Relaxed structures from a DFT study of W substituting for Al at the coincidence interface of NiAl(110) with bcc Ta(110)

They can include metastable forms and reference structures, such as a clean host or a free molecule. Learned potentials proposed many of the starting structures, and made any amorphous part.

A periodic cell (Al47Ni48Ta36W), relaxed in r2SCAN with the first 21 atoms held:
132
Lattice="8.5906 0 0 2.8635 8.0993 0 1.9081 0.719 25.8135" pbc="T T T"
Ta 4.364 1.773 21.035
Ta 7.228 1.773 21.035
Ta 10.091 1.773 21.035
Ta 4.667 7.039 21.037
Ta 7.531 7.039 21.037
Ta 10.395 7.039 21.037
Ta 3.089 4.404 21.104
Ta 5.953 4.404 21.104
Ta 8.816 4.404 21.104
Ni 4.522 8.462 23.332
Ni 7.386 8.462 23.332
Ni 10.249 8.462 23.332
Al 3.049 2.422 23.39
Al 5.913 2.422 23.39
Al 8.776 2.422 23.39
Ni 4.52 4.415 23.36
Ni 7.384 4.415 23.36
Ni 10.247 4.415 23.36
Al 5.99 6.406 23.39
Al 8.854 6.406 23.39
Al 11.718 6.406 23.39
Al 1.177 1.658 1.612
Al 4.042 1.658 1.612
Al 6.904 1.658 1.613
Ni 2.612 3.681 1.614
Ni 5.475 3.683 1.615
Ni 8.339 3.683 1.614
Al 4.047 5.707 1.612
Al 6.909 5.707 1.612
Al 9.774 5.707 1.611
Ni 5.475 7.732 1.6
Ni 8.338 7.732 1.601
Ni 11.203 7.732 1.602
Ni 2.611 1.648 3.638
Ni 5.475 1.646 3.642
Ni 8.338 1.649 3.639
Al 4.044 3.677 3.638
Al 6.906 3.677 3.638
Al 9.77 3.678 3.637
Ni 2.612 5.706 3.637
Ni 5.475 5.706 3.64
Ni 8.338 5.705 3.634
Al 4.043 7.726 3.627
Al 6.907 7.726 3.628
Al 9.771 7.726 3.627
Ni 5.473 7.723 5.647
Ni 8.34 7.726 5.648
Ni 11.202 7.723 5.65
Al 1.18 1.647 5.66
Al 4.039 1.647 5.66
Al 6.909 1.647 5.66
Ni 2.61 3.673 5.664
Ni 5.474 3.667 5.67
Ni 8.339 3.666 5.664
Al 4.042 5.696 5.661
Al 6.909 5.696 5.66
Al 9.768 5.696 5.66
Ni 2.607 1.637 7.685
Ni 5.474 1.644 7.676
Ni 8.343 1.637 7.686
Al 4.036 3.666 7.687
Al 6.907 3.668 7.687
Al 9.767 3.664 7.691
Ni 2.611 5.689 7.687
Ni 5.474 5.692 7.68
Ni 8.339 5.692 7.685
Al 4.045 7.717 7.683
Al 6.909 7.715 7.673
Al 9.774 7.713 7.677
Al 4.05 1.639 9.705
Al 6.894 1.636 9.703
Al 9.766 1.639 9.745
Ni 2.604 3.648 9.726
Ni 5.464 3.648 9.704
Ni 8.321 3.648 9.726
Al 4.048 5.694 9.707
Al 6.904 5.69 9.709
Al 9.768 5.677 9.716
Ni 5.493 7.733 9.7
Ni 8.349 7.732 9.691
Ni 11.204 7.73 9.7
Al 4.005 3.693 11.725
Al 6.843 3.69 11.735
Ni 11.207 5.671 11.741
Al 9.802 7.648 11.723
Al 4.093 7.701 11.712
Al 6.966 7.671 11.72
Ni 2.676 1.618 11.755
Ni 5.468 1.64 11.765
Ni 8.24 1.615 11.764
Ni 5.473 5.694 11.76
Ni 8.343 5.654 11.773
W 9.714 3.611 11.866
Ta 6.924 5.749 14.019
Ta 4.046 5.779 14.002
Ta 5.286 3.126 14.088
Ta 8.117 3.086 14.116
Ta 2.417 3.155 14.098
Ta 9.78 5.801 14.061
Ta 5.695 8.395 14.065
Ta 8.548 8.429 14.072
Ta 11.41 8.409 14.062
Ta 4.054 1.716 16.384
Ta 6.918 1.711 16.391
Ta 9.78 1.702 16.389
Ta 5.982 4.433 16.418
Ta 8.847 4.442 16.433
Ta 3.122 4.45 16.429
Ta 4.957 7.103 16.419
Ta 7.815 7.113 16.418
Ta 10.685 7.114 16.428
Ta 5.039 3.078 18.698
Ta 7.905 3.079 18.701
Ta 10.769 3.074 18.697
Ta 4.01 5.748 18.708
Ta 6.873 5.747 18.705
Ta 9.739 5.744 18.705
Ta 5.937 8.463 18.734
Ta 8.798 8.464 18.743
Ta 11.663 8.468 18.743
Ni 4.51 2.362 25.401
Ni 7.374 2.361 25.401
Ni 10.237 2.362 25.402
Al 5.952 4.409 25.404
Al 8.815 4.409 25.403
Al 11.679 4.409 25.403
Ni 4.53 6.457 25.4
Ni 7.394 6.458 25.4
Ni 10.257 6.457 25.401
Al 5.952 8.459 25.381
Al 8.816 8.459 25.381
Al 11.68 8.459 25.382

A periodic cell (Al47Ni48Ta36W), relaxed in r2SCAN with the first 21 atoms held:
132
Lattice="8.5906 0 0 2.8635 8.0993 0 1.9081 0.719 25.8135" pbc="T T T"
Ta 4.364 1.773 21.035
Ta 7.228 1.773 21.035
Ta 10.091 1.773 21.035
Ta 4.667 7.039 21.037
Ta 7.531 7.039 21.037
Ta 10.395 7.039 21.037
Ta 3.089 4.404 21.104
Ta 5.953 4.404 21.104
Ta 8.816 4.404 21.104
Ni 4.522 8.462 23.332
Ni 7.386 8.462 23.332
Ni 10.249 8.462 23.332
Al 3.049 2.422 23.39
Al 5.913 2.422 23.39
Al 8.776 2.422 23.39
Ni 4.52 4.415 23.36
Ni 7.384 4.415 23.36
Ni 10.247 4.415 23.36
Al 5.99 6.406 23.39
Al 8.854 6.406 23.39
Al 11.718 6.406 23.39
Al 1.176 1.692 1.613
Al 4.038 1.692 1.613
Al 6.903 1.692 1.613
Ni 2.611 3.718 1.61
Ni 5.474 3.718 1.609
Ni 8.337 3.717 1.611
Al 4.046 5.743 1.611
Al 6.909 5.743 1.612
Al 9.771 5.742 1.611
Ni 5.474 7.766 1.606
Ni 8.338 7.768 1.606
Ni 11.201 7.765 1.605
Ni 2.609 1.703 3.644
Ni 5.473 1.701 3.64
Ni 8.336 1.7 3.641
Al 4.041 3.729 3.633
Al 6.905 3.729 3.632
Al 9.768 3.73 3.632
Ni 2.61 5.758 3.633
Ni 5.473 5.757 3.639
Ni 8.336 5.756 3.636
Al 4.042 7.779 3.633
Al 6.904 7.779 3.633
Al 9.768 7.778 3.632
Al 1.174 1.718 5.663
Al 4.044 1.717 5.662
Al 6.903 1.718 5.662
Ni 2.606 3.738 5.655
Ni 5.474 3.742 5.653
Ni 8.335 3.741 5.657
Al 4.037 5.768 5.659
Al 6.905 5.768 5.66
Al 9.769 5.768 5.659
Ni 5.472 7.796 5.665
Ni 8.337 7.791 5.658
Ni 11.199 7.798 5.657
Ni 2.608 1.727 7.681
Ni 5.477 1.734 7.688
Ni 8.329 1.735 7.688
Al 4.037 3.754 7.673
Al 6.9 3.753 7.684
Al 9.763 3.756 7.679
Ni 2.607 5.777 7.683
Ni 5.471 5.778 7.677
Ni 8.335 5.78 7.685
Al 4.038 7.802 7.688
Al 6.91 7.804 7.689
Al 9.77 7.806 7.691
Al 4.032 1.734 9.709
Al 9.775 1.738 9.705
Ni 2.598 3.741 9.69
Ni 5.452 3.741 9.696
Ni 8.329 3.743 9.7
Al 4.043 5.787 9.706
Al 6.896 5.783 9.703
Al 9.767 5.798 9.712
Ni 5.48 7.829 9.708
Ni 8.345 7.826 9.732
Ni 11.21 7.824 9.732
Al 6.904 1.733 9.751
Al 3.982 3.813 11.715
Al 6.848 3.784 11.707
Al 9.736 3.836 11.718
Ni 8.324 5.797 11.731
Al 4.098 7.796 11.741
Al 6.943 7.789 11.729
Ni 2.607 1.75 11.769
Ni 5.404 1.77 11.763
Ni 8.423 1.777 11.764
Ni 5.469 5.788 11.758
Ni 11.194 5.819 11.761
W 9.823 7.863 11.884
Ta 4.014 5.785 14.015
Ta 6.898 5.755 13.999
Ta 2.413 3.106 14.07
Ta 5.264 3.144 14.063
Ta 8.141 3.128 14.056
Ta 9.75 5.73 14.057
Ta 5.668 8.408 14.09
Ta 8.535 8.387 14.106
Ta 11.433 8.455 14.123
Ta 4.07 1.701 16.384
Ta 6.933 1.715 16.389
Ta 9.797 1.706 16.39
Ta 3.123 4.417 16.41
Ta 5.982 4.428 16.41
Ta 8.845 4.415 16.418
Ta 4.956 7.094 16.426
Ta 7.816 7.075 16.439
Ta 10.678 7.088 16.44
Ta 5.043 3.07 18.688
Ta 7.91 3.068 18.696
Ta 10.773 3.072 18.698
Ta 4.01 5.735 18.706
Ta 6.87 5.734 18.707
Ta 9.734 5.739 18.704
Ta 5.943 8.459 18.745
Ta 8.803 8.46 18.744
Ta 11.667 8.458 18.749
Ni 4.51 2.377 25.401
Ni 7.373 2.377 25.402
Ni 10.237 2.376 25.402
Al 5.951 4.423 25.401
Al 8.815 4.424 25.401
Al 11.678 4.423 25.402
Ni 4.529 6.471 25.401
Ni 7.393 6.471 25.401
Ni 10.257 6.472 25.4
Al 5.952 8.474 25.383
Al 8.815 8.474 25.383
Al 11.678 8.474 25.383

A periodic cell (Al47Ni48Ta36W), relaxed in r2SCAN with the first 21 atoms held:
132
Lattice="8.5906 0 0 2.8635 8.0993 0 1.9081 0.719 25.8135" pbc="T T T"
Ta 4.364 1.773 21.035
Ta 7.228 1.773 21.035
Ta 10.091 1.773 21.035
Ta 4.667 7.039 21.037
Ta 7.531 7.039 21.037
Ta 10.395 7.039 21.037
Ta 3.089 4.404 21.104
Ta 5.953 4.404 21.104
Ta 8.816 4.404 21.104
Ni 4.522 8.462 23.332
Ni 7.386 8.462 23.332
Ni 10.249 8.462 23.332
Al 3.049 2.422 23.39
Al 5.913 2.422 23.39
Al 8.776 2.422 23.39
Ni 4.52 4.415 23.36
Ni 7.384 4.415 23.36
Ni 10.247 4.415 23.36
Al 5.99 6.406 23.39
Al 8.854 6.406 23.39
Al 11.718 6.406 23.39
Al 1.178 1.68 1.614
Al 4.043 1.681 1.615
Al 6.903 1.679 1.615
Ni 2.613 3.707 1.614
Ni 5.476 3.708 1.618
Ni 8.338 3.703 1.61
Al 4.047 5.73 1.607
Al 6.911 5.729 1.608
Al 9.774 5.728 1.607
Ni 5.477 7.755 1.6
Ni 8.339 7.751 1.608
Ni 11.202 7.752 1.604
Ni 2.612 1.686 3.647
Ni 8.339 1.677 3.647
Al 4.044 3.71 3.635
Al 6.91 3.708 3.634
Al 9.769 3.711 3.632
Ni 2.612 5.739 3.63
Ni 5.476 5.737 3.631
Ni 8.34 5.74 3.631
Al 4.047 7.76 3.626
Al 6.906 7.762 3.628
Al 9.771 7.761 3.628
Ni 5.475 1.682 3.655
Ni 5.475 7.76 5.645
Ni 11.205 7.762 5.644
Al 1.181 1.692 5.667
Al 4.038 1.691 5.671
Al 6.914 1.692 5.671
Ni 2.61 3.72 5.652
Ni 5.476 3.711 5.659
Ni 8.341 3.722 5.653
Al 4.044 5.739 5.655
Al 6.908 5.74 5.652
Al 9.772 5.742 5.655
Ni 8.339 7.771 5.65
Ni 2.583 1.693 7.726
Ni 5.476 1.697 7.687
Ni 8.369 1.7 7.726
Al 4.04 3.72 7.681
Al 6.908 3.72 7.682
Al 9.769 3.734 7.688
Ni 2.613 5.747 7.667
Ni 5.481 5.737 7.671
Ni 8.335 5.757 7.671
Al 4.047 7.759 7.684
Al 6.907 7.773 7.679
Al 9.776 7.773 7.679
Al 4.068 1.703 9.726
Al 6.883 1.699 9.726
Ni 2.612 3.712 9.729
Ni 5.47 3.716 9.705
Ni 8.321 3.711 9.731
Al 9.767 5.75 9.707
Al 4.049 5.754 9.707
Al 6.908 5.752 9.706
Ni 5.493 7.792 9.728
Ni 8.345 7.787 9.703
Ni 11.206 7.79 9.726
W 9.771 1.702 9.798
Al 4.025 3.783 11.732
Al 6.856 3.771 11.736
Al 6.962 7.742 11.738
Al 9.792 7.731 11.732
Ni 2.664 1.714 11.8
Ni 5.474 1.708 11.795
Ni 8.286 1.702 11.798
Al 9.734 3.783 11.76
Ni 8.329 5.748 11.763
Ni 5.489 5.762 11.763
Ni 11.203 5.756 11.764
Al 4.084 7.729 11.762
Ta 4.045 5.761 14.018
Ta 6.905 5.767 14.017
Ta 9.767 5.772 14.018
Ta 2.478 3.134 14.097
Ta 5.332 3.124 14.08
Ta 8.194 3.128 14.097
Ta 5.632 8.404 14.103
Ta 8.493 8.406 14.084
Ta 11.348 8.398 14.101
Ta 4.063 1.711 16.386
Ta 6.923 1.709 16.385
Ta 9.788 1.711 16.382
Ta 3.121 4.434 16.42
Ta 5.985 4.43 16.417
Ta 8.845 4.433 16.421
Ta 4.949 7.099 16.43
Ta 7.809 7.101 16.427
Ta 10.673 7.098 16.43
Ta 5.044 3.076 18.698
Ta 7.906 3.075 18.698
Ta 10.769 3.075 18.699
Ta 4.006 5.743 18.705
Ta 6.87 5.744 18.704
Ta 9.733 5.745 18.706
Ta 5.932 8.464 18.744
Ta 8.794 8.464 18.744
Ta 11.66 8.464 18.745
Ni 4.511 2.37 25.401
Ni 7.374 2.37 25.402
Ni 10.237 2.372 25.402
Al 5.953 4.417 25.404
Al 8.814 4.417 25.403
Al 11.68 4.417 25.403
Ni 4.53 6.466 25.398
Ni 7.394 6.466 25.398
Ni 10.257 6.466 25.397
Al 5.952 8.469 25.382
Al 8.818 8.469 25.382
Al 11.679 8.469 25.383

A periodic cell (Al47Ni48Ta36W), relaxed in r2SCAN with the first 21 atoms held:
132
Lattice="8.5906 0 0 2.8635 8.0993 0 1.9081 0.719 25.8135" pbc="T T T"
Ta 4.364 1.773 21.035
Ta 7.228 1.773 21.035
Ta 10.091 1.773 21.035
Ta 4.667 7.039 21.037
Ta 7.531 7.039 21.037
Ta 10.395 7.039 21.037
Ta 3.089 4.404 21.104
Ta 5.953 4.404 21.104
Ta 8.816 4.404 21.104
Ni 4.522 8.462 23.332
Ni 7.386 8.462 23.332
Ni 10.249 8.462 23.332
Al 3.049 2.422 23.39
Al 5.913 2.422 23.39
Al 8.776 2.422 23.39
Ni 4.52 4.415 23.36
Ni 7.384 4.415 23.36
Ni 10.247 4.415 23.36
Al 5.99 6.406 23.39
Al 8.854 6.406 23.39
Al 11.718 6.406 23.39
Al 1.179 1.678 1.609
Al 4.042 1.677 1.61
Al 6.905 1.676 1.609
Ni 2.613 3.705 1.608
Ni 5.475 3.698 1.615
Ni 8.341 3.699 1.612
Al 4.049 5.727 1.606
Al 6.91 5.725 1.606
Al 9.774 5.727 1.607
Ni 8.339 7.749 1.598
Ni 5.477 7.754 1.605
Ni 11.203 7.753 1.602
Ni 2.614 1.676 3.639
Ni 5.475 1.679 3.639
Ni 8.34 1.678 3.639
Al 4.043 3.707 3.628
Al 6.907 3.705 3.629
Al 9.775 3.705 3.63
Ni 2.615 5.74 3.629
Ni 5.477 5.734 3.635
Ni 8.339 5.729 3.629
Al 4.046 7.757 3.623
Al 6.91 7.755 3.623
Al 9.769 7.757 3.625
Ni 2.619 3.701 5.646
Ni 8.334 3.705 5.644
Al 9.773 5.734 5.648
Ni 5.477 7.764 5.646
Ni 8.334 7.767 5.638
Ni 11.211 7.766 5.638
Al 1.181 1.688 5.664
Al 4.046 1.685 5.661
Al 6.909 1.683 5.664
Ni 5.477 3.707 5.652
Al 4.048 5.734 5.651
Al 6.906 5.736 5.651
Ni 2.621 1.68 7.691
Ni 5.47 1.697 7.691
Ni 8.34 1.689 7.689
Al 4.045 3.714 7.682
Al 6.905 3.712 7.681
Al 9.77 3.696 7.664
Ni 2.609 5.733 7.678
Ni 5.477 5.739 7.675
Ni 8.346 5.741 7.677
Al 4.049 7.765 7.68
Al 6.911 7.763 7.681
Al 9.775 7.781 7.663
Al 4.045 1.693 9.735
Al 6.905 1.702 9.738
Al 9.775 1.685 9.737
Ni 2.593 3.691 9.716
Ni 5.466 3.695 9.718
Ni 8.347 3.695 9.716
Al 4.062 5.746 9.713
Al 6.894 5.743 9.713
W 9.773 5.744 9.697
Ni 5.489 7.793 9.717
Ni 8.363 7.796 9.719
Ni 11.198 7.792 9.718
Al 4.006 3.763 11.736
Al 6.88 3.76 11.736
Ni 11.173 5.748 11.749
Ni 8.375 5.751 11.749
Al 4.077 7.738 11.739
Al 6.951 7.734 11.739
Ni 2.626 1.691 11.802
Ni 5.461 1.71 11.803
Ni 8.339 1.701 11.812
Al 9.739 3.73 11.752
Ni 5.478 5.747 11.774
Al 9.809 7.769 11.755
Ta 4.05 5.761 14.032
Ta 6.904 5.762 14.032
Ta 9.772 5.761 14.017
Ta 2.484 3.119 14.101
Ta 5.346 3.136 14.08
Ta 8.206 3.128 14.096
Ta 5.622 8.385 14.085
Ta 8.483 8.402 14.105
Ta 11.353 8.393 14.101
Ta 4.064 1.706 16.382
Ta 6.929 1.709 16.388
Ta 9.79 1.703 16.388
Ta 3.125 4.428 16.426
Ta 5.987 4.427 16.425
Ta 8.853 4.427 16.424
Ta 4.95 7.096 16.435
Ta 7.812 7.095 16.436
Ta 10.674 7.096 16.433
Ta 5.046 3.071 18.7
Ta 7.909 3.074 18.7
Ta 10.773 3.071 18.699
Ta 4.009 5.74 18.709
Ta 6.872 5.742 18.71
Ta 9.736 5.741 18.71
Ta 5.933 8.463 18.746
Ta 8.796 8.462 18.746
Ta 11.66 8.462 18.746
Ni 4.511 2.37 25.398
Ni 7.374 2.369 25.399
Ni 10.238 2.369 25.399
Al 5.954 4.417 25.401
Al 8.815 4.417 25.402
Al 11.679 4.417 25.402
Ni 4.53 6.464 25.397
Ni 7.394 6.465 25.398
Ni 10.258 6.465 25.397
Al 5.954 8.467 25.381
Al 8.816 8.467 25.38
Al 11.681 8.467 25.38

A slab (Al47Ni48Ta36W), relaxed in r2SCAN with the first 21 atoms held:
132
Lattice="8.5906 0 0 2.8635 8.0993 0 0 0 36.48" pbc="T T F"
Ta 1.503 1.775 13.38
Ta 4.367 1.775 13.38
Ta 7.23 1.775 13.38
Ta 3.086 4.408 13.448
Ta 5.95 4.408 13.448
Ta 8.814 4.408 13.448
Ta 4.67 7.041 13.38
Ta 7.533 7.041 13.38
Ta 10.397 7.041 13.38
Ni 1.654 0.359 15.676
Ni 4.518 0.359 15.676
Ni 7.381 0.359 15.676
Al 3.048 2.416 15.734
Al 5.911 2.416 15.734
Al 8.775 2.416 15.734
Ni 1.654 4.408 15.704
Ni 4.518 4.408 15.704
Ni 7.382 4.408 15.704
Al 3.125 6.4 15.734
Al 5.989 6.4 15.734
Al 8.852 6.4 15.734
Ta 0.221 0.36 6.501
Ta 3.085 0.36 6.501
Ta 5.948 0.36 6.501
Ta 2.129 3.048 6.498
Ta 4.993 3.049 6.499
Ta 7.856 3.048 6.499
Ta 4.041 5.77 6.499
Ta 6.905 5.77 6.499
Ta 9.768 5.771 6.499
Ta 1.189 1.706 8.742
Ta 4.053 1.706 8.742
Ta 6.916 1.706 8.742
Ta 3.085 4.409 8.723
Ta 5.949 4.409 8.723
Ta 8.812 4.409 8.723
Ta 4.981 7.111 8.742
Ta 7.845 7.112 8.742
Ta 10.709 7.112 8.742
Ta 2.166 3.08 11.046
Ta 5.03 3.08 11.047
Ta 7.893 3.08 11.047
Ta 4.004 5.738 11.047
Ta 6.868 5.738 11.047
Ta 9.731 5.738 11.046
Ta 0.222 0.36 11.099
Ta 3.086 0.359 11.098
Ta 5.949 0.359 11.098
Al 0.223 0.357 17.729
Al 3.087 0.357 17.73
Al 5.949 0.357 17.73
Ni 1.645 2.36 17.744
Ni 4.508 2.36 17.744
Ni 7.371 2.36 17.744
Ni 4.528 6.454 17.747
Ni 7.392 6.455 17.747
Ni 10.255 6.456 17.747
Al 3.086 4.408 17.75
Al 5.951 4.408 17.75
Al 8.813 4.408 17.751
Ni 1.654 0.358 19.767
Ni 4.518 0.359 19.771
Ni 7.382 0.356 19.766
Al 3.083 2.382 19.769
Al 5.947 2.382 19.77
Al 8.811 2.382 19.769
Ni 1.655 4.405 19.776
Ni 4.518 4.407 19.774
Ni 7.382 4.404 19.779
Al 3.089 6.431 19.775
Al 5.954 6.431 19.776
Al 8.815 6.43 19.775
Al 0.221 0.355 21.794
Al 3.086 0.355 21.794
Al 5.951 0.354 21.793
Ni 1.654 2.377 21.794
Ni 4.517 2.376 21.793
Ni 7.382 2.377 21.793
Al 3.088 4.405 21.799
Al 5.949 4.407 21.798
Al 8.813 4.405 21.799
Ni 4.517 6.438 21.806
Ni 7.382 6.434 21.81
Ni 10.247 6.429 21.806
Ni 1.656 0.359 23.815
Ni 4.517 0.359 23.815
Ni 7.38 0.361 23.814
Al 3.085 2.382 23.821
Al 5.95 2.38 23.818
Al 8.815 2.377 23.821
Ni 1.653 4.4 23.822
Ni 4.52 4.397 23.822
Ni 7.382 4.401 23.823
Al 3.087 6.429 23.839
Al 5.949 6.428 23.83
Al 8.815 6.43 23.83
Al 0.224 0.353 25.848
Al 3.088 0.353 25.847
Al 5.947 0.353 25.846
Ni 1.655 2.378 25.843
Ni 4.52 2.371 25.847
Ni 7.38 2.384 25.847
Al 5.954 4.403 25.85
Al 3.085 4.404 25.851
Al 8.812 4.403 25.85
Ni 4.526 6.424 25.891
Ni 7.382 6.428 25.86
Ni 10.238 6.431 25.891
Ni 1.669 0.346 27.878
Ni 7.367 0.346 27.87
Ni 4.518 0.369 27.872
Al 3.089 2.384 27.878
Al 5.95 2.377 27.881
Al 8.81 2.37 27.878
Ni 1.64 4.408 27.882
Ni 4.532 4.408 27.874
Ni 7.382 4.386 27.877
Al 5.986 6.427 27.901
Al 8.777 6.427 27.901
W 3.086 6.427 27.958
Ni 1.654 2.377 29.796
Ni 4.523 2.372 29.802
Ni 7.377 2.381 29.803
Ni 4.568 6.43 29.837
Ni 10.196 6.423 29.837
Ni 7.382 6.426 29.852
Al 0.216 0.382 29.993
Al 3.096 0.363 30.014
Al 5.947 0.357 30.012
Al 3.094 4.372 29.994
Al 5.952 4.397 30.014
Al 8.804 4.39 30.015

A slab (Al47Ni48Ta36W), relaxed in r2SCAN with the first 21 atoms held:
132
Lattice="8.5906 0 0 2.8635 8.0993 0 0 0 36.48" pbc="T T F"
Ta 1.503 1.775 13.38
Ta 4.367 1.775 13.38
Ta 7.23 1.775 13.38
Ta 3.086 4.408 13.448
Ta 5.95 4.408 13.448
Ta 8.814 4.408 13.448
Ta 4.67 7.041 13.38
Ta 7.533 7.041 13.38
Ta 10.397 7.041 13.38
Ni 1.654 0.359 15.676
Ni 4.518 0.359 15.676
Ni 7.381 0.359 15.676
Al 3.048 2.416 15.734
Al 5.911 2.416 15.734
Al 8.775 2.416 15.734
Ni 1.654 4.408 15.704
Ni 4.518 4.408 15.704
Ni 7.382 4.408 15.704
Al 3.125 6.4 15.734
Al 5.989 6.4 15.734
Al 8.852 6.4 15.734
Ta 0.221 0.36 6.501
Ta 3.085 0.36 6.501
Ta 5.949 0.36 6.502
Ta 2.129 3.049 6.499
Ta 4.993 3.048 6.499
Ta 7.856 3.048 6.5
Ta 4.041 5.77 6.499
Ta 6.905 5.77 6.5
Ta 9.768 5.771 6.499
Ta 1.189 1.707 8.742
Ta 4.053 1.706 8.742
Ta 6.916 1.706 8.742
Ta 3.085 4.409 8.724
Ta 5.949 4.409 8.723
Ta 8.812 4.409 8.724
Ta 4.981 7.112 8.742
Ta 7.845 7.112 8.742
Ta 10.709 7.112 8.742
Ta 2.166 3.08 11.047
Ta 5.03 3.08 11.047
Ta 7.893 3.08 11.047
Ta 4.004 5.738 11.047
Ta 6.868 5.738 11.047
Ta 9.731 5.739 11.047
Ta 0.222 0.36 11.099
Ta 3.085 0.359 11.099
Ta 5.949 0.36 11.099
Al 0.223 0.358 17.728
Al 3.086 0.357 17.728
Al 5.95 0.357 17.727
Ni 1.645 2.36 17.746
Ni 4.508 2.358 17.747
Ni 7.372 2.359 17.744
Al 3.086 4.407 17.749
Al 5.951 4.407 17.75
Ni 4.528 6.454 17.746
Ni 7.392 6.455 17.744
Ni 10.255 6.455 17.747
Al 8.813 4.407 17.75
Ni 1.655 0.356 19.764
Ni 4.519 0.357 19.762
Ni 7.381 0.354 19.762
Al 3.083 2.381 19.772
Al 5.949 2.382 19.771
Al 8.809 2.381 19.772
Ni 1.655 4.405 19.775
Ni 4.518 4.405 19.776
Ni 7.382 4.405 19.776
Al 3.09 6.429 19.772
Al 5.954 6.429 19.772
Al 8.814 6.429 19.771
Al 0.221 0.354 21.789
Al 3.088 0.355 21.789
Al 5.95 0.354 21.79
Ni 1.653 2.372 21.797
Ni 4.52 2.378 21.794
Ni 7.381 2.372 21.8
Al 3.087 4.404 21.798
Al 5.954 4.405 21.801
Al 8.809 4.403 21.801
Ni 4.52 6.435 21.797
Ni 7.383 6.436 21.8
Ni 10.244 6.429 21.794
Ni 1.655 0.353 23.809
Ni 4.52 0.351 23.811
Ni 7.38 0.356 23.811
Al 3.089 2.377 23.817
Al 5.951 2.381 23.822
Al 8.811 2.379 23.825
Ni 1.652 4.397 23.822
Ni 4.521 4.409 23.822
Ni 7.382 4.403 23.845
Al 3.084 6.428 23.817
Al 5.953 6.427 23.825
Al 8.813 6.424 23.822
Al 3.085 0.347 25.839
Al 0.224 0.357 25.839
Al 5.95 0.352 25.836
Ni 1.662 2.373 25.843
Ni 4.517 2.367 25.841
Al 3.087 4.402 25.84
Ni 4.511 6.43 25.843
Ni 10.247 6.437 25.841
Ni 7.377 2.379 25.867
Al 5.944 4.402 25.862
Al 8.819 4.402 25.862
Ni 7.387 6.425 25.867
Ni 4.535 0.333 27.857
Ni 1.655 0.351 27.852
Ni 7.365 0.369 27.857
Al 3.091 2.35 27.862
Al 5.937 2.39 27.877
Al 8.823 2.382 27.873
Ni 1.715 4.402 27.908
Ni 4.459 4.4 27.907
Ni 7.382 4.401 27.896
Al 5.941 6.419 27.873
Al 8.827 6.412 27.877
Al 3.083 6.452 27.862
Ni 1.673 2.378 29.809
Ni 4.495 2.378 29.811
Ni 7.385 2.372 29.782
Ni 4.5 6.422 29.809
Ni 7.379 6.429 29.782
Ni 10.268 6.422 29.811
Al 0.223 0.341 29.977
Al 3.087 0.36 29.977
Al 5.95 0.351 29.975
W 3.086 4.401 29.957
Al 5.936 4.397 30.012
Al 8.828 4.403 30.012
